At the LDA level, orthorhombic Ti2As (space group Pnma) (remark: doubtful: it includes the strain energy of another functional's geometry) shows an E_f of -0.93 eV atom⁻¹.
At the HSE06 level, rhombohedral Ba2SbBr (space group R-3m) shows an E_f of -1.74 eV atom⁻¹.
According to rev-vdW-DF2, trigonal VSn2Pt2Se10 (space group P-3m1) has an E_f of -0.39 eV atom⁻¹.
According to LDA, tetragonal WFe2Ni (space group P4/mmm) (remark: doubtful) has an E_f of -0.12 eV atom⁻¹.
At the SevenNet-0 (machine-learned potential) level, α-cesium lead tribromide shows an E_f of -1.42 eV atom⁻¹.
At the LDA level, rhombohedral HfWCSi (space group R3m) shows an E_f of -0.38 eV atom⁻¹.
According to HSE06, tetragonal WCoNi6 (space group P4/mmm) has an E_f of 0.04 eV atom⁻¹.
At the PET-OMAD-S (machine-learned potential) level, tetragonal Rb2ZrClBr5 (space group I4mm) shows an E_f of -1.80 eV atom⁻¹.